When rhombohedral HfNbSi2N5 [R3m] is calculated with DFT (r2SCAN), the D_calc is 6.68 g/cm3 and the E_coh is 6.44 eV per atom.
When orthorhombic La2WO6 [P2_12_12_1] is calculated with DFT (r2SCAN), the D_calc is 6.69 g/cm3, the energy above the lowest-energy combination of other phases is 22 meV atom⁻¹ and the E_coh is 6.91 eV per atom.
We ran DFT (r2SCAN) on orthorhombic Fe2CoSn3(041) [Cmmm] and found that its E_vac − EF is 4.30 eV.
When trigonal HgMo2Te4 [P-3m1] is calculated with the study of doping limits (r2SCAN+rVV10, against HSE06's band edges), the EC − EF at the n-type doping limit is -0.59 eV.
We ran DFT (r2SCAN) on Sc2ZrGe3 [Cmcm] and found that its D_calc is 5.82 g/cm3, its energy above the lowest-energy combination of other phases is 2 meV atom⁻¹, its E_coh is 5.12 eV per atom and its DOS(EF) is 0.41 per eV per atom.
We ran DFT (r2SCAN) on Zr4N5 [R-3m] and found that its theoretical band gap is 0.00 eV.
We ran DFT (r2SCAN) on orthorhombic Mn5AlB4 [Pmmm] and found that its maximum on-site magnetic moment is 3.13 Bohr magnetons, its Js is 0.00 T, its magnitude of the spin polarization at the Fermi level is 0.00 % and its energy gain of the FM state over the most stable alternative spin configuration is -87 meV per magnetic atom.
When orthorhombic trihafnium tetranitride [Pnma] is calculated with DFT (r2SCAN), the magnetic moment is 0.00 μB/atom.